First-principles data

Calculations on orthorhombic AlGa3PAs3 in Pmm2, no. 25 with vdW-DF3-opt1 yield a calculated band gap of 0.84 eV.

Calculations on trigonal Ti2ZrHfS8 in P3m1, no. 156 (uniaxial [11-20] strain of -1%) with HISS yield a calculated band gap of 1.36 eV.

With WC, we obtain for Sr4SnTe5 in R-3m a calculated band gap of 1.36 eV.

Calculations on rhombohedral Sn8S3Se4Te in R3m, no. 160 (in the Ge8S3Se4Te lattice) with r²SCAN yield a calculated band gap of 0.00 eV.

Calculations on orthorhombic NiCoWSi3 in Pmm2, no. 25 with HSE06 yield a calculated band gap of 0.00 eV.

Calculations on rhombohedral Rh3Ca2P in R-3m, no. 166 with HSE06 yield a calculated band gap of 0.00 eV.

Calculations on wurtzite MgSe (uniaxial [11-20] strain of +1.5%) with HSE06 yield a calculated band gap of 3.61 eV. When unstrained MgSe (zinc blende, F-43m) is measured, the band gap is 4.05 eV (300 K).

Calculations on monoclinic Mg2SrBa3As4 in Cm, no. 8 with HSE06 yield a calculated band gap of 1.58 eV.

With r²SCAN, we obtain for rhombohedral B4N2PAs in R3m, no. 160 (uniaxial [0001] strain of -0.5%) a calculated band gap of 0.30 eV.

With PBEsol, we obtain for rhombohedral CsClF6 in R-3m, no. 166 (uniaxial [11-20] strain of -2%) a calculated band gap of 3.32 eV.

With HSE06, we obtain for ZnInAlSe3Te in P1 a calculated band gap of 2.14 eV.

With r²SCAN, we obtain for rhombohedral ZnLuPO in R-3m, no. 166 (in the LaZnPO lattice) a calculated band gap of 1.08 eV.

Calculations on trigonal Sn2GeSSe5 in P3m1, no. 156 with HSE06+D3(BJ) yield a calculated band gap of 0.66 eV.

Calculations on monoclinic Nb3S5Te in Cm, no. 8 with HSE06+D3(BJ) yield a calculated band gap of 0.00 eV.

Calculations on tetragonal PtSi in P4/nmm, no. 129 with PBEsol yield a calculated band gap of 0.00 eV. Experimentally, PtSi (B31, Pnma) has a band gap of 0 eV (a metal, no gap).

Calculations on Sr3CaSiGeO8 in C2 with HISS yield a calculated band gap of 6.37 eV.

Calculations on KSePS in Cc with GW (G0W0@r2SCAN) yield a calculated band gap of 2.99 eV.

Calculations on NaAuI2 in P63/mmc with optB86b-vdW yield a calculated band gap of 2.34 eV.

With DD-RSH-CAM, we obtain for orthorhombic tridymite (SiO2) in C2221, no. 20 (-0.5% isotropic strain within the (001) plane) a calculated band gap of 11.00 eV. Experimentally, unstrained SiO2 (phase not stated) has a band gap of 9.0 eV (300 K).

With PBEsol, we obtain for β-Si3N4 in P63/m (-1% uniaxial strain along [0001]) a calculated band gap of 4.41 eV. When unstrained Si3N4 (amorphous) is measured, the band gap is 5.0 eV (stoichiometric).

Calculations on monoclinic CdPb2O2Cl2 in C2/m, no. 12 with DD-RSH-CAM yield a calculated band gap of 4.15 eV.

With PBEsol, we obtain for tetragonal GaZnTi2 in I4/mmm, no. 139 a calculated band gap of 0.00 eV.

Calculations on GaNbO4 in C2/m with DSH yield a calculated band gap of 6.41 eV.

With GFN1-xTB (tight binding), we obtain for rhombohedral GeSi8C in R3m, no. 160 (8 GPa) a calculated band gap of 0.00 eV.